According to PBEsol on HSE06 geometries, As incorporated on the Si sublattice complexed with N incorporated on the C sublattice (As(Si)–N(C)) in 4H-SiC (4H polytype, charge +1, spin 1/2, on the hexagonal site of C and the quasi-cubic site of Si, about Cs symmetry, nucleus: C with 4 Si at 1.86 to 1.90 Å, 4.67 Å from the atom with the most spin, mean of 2 alike) has an A_iso(¹³C) of 15.9 MHz, a ¹³C anisotropic hyperfine parameter b (A∥ = a + 2b) of 1.10 MHz and a spin density integrated over the atom's Voronoi cell of 0.014 electrons.